DFT results

r2SCAN predicts that Li2Mn3CoNi3Ga2Ge (Imm2) has a total magnetic moment per atom of 1.1 μB/atom.